DFT results

thermal ALD of Mo on Mo(110) using CpMo(CO)3H followed by O3, doses: 10 Pa for 2 s then 100 Pa for 10 s, with 5 s purges by a mean-field microkinetic model on rev-vdW-DF2 (worse than guessing on published processes) (remark: this model missed its lab check; the model has no sink for the precursor's carbon, so any that stays limits growth; saturation is unsure, as dense layers rebuild the surface; no growth of Mo, with solid MoO2 favoured; that may be false, as this functional puts deposition too far uphill) → net Mo loading per cycle at T = 100 °C 0.00 atoms/nm², net Mo loading per cycle at T = 200 °C 0.00 atoms/nm²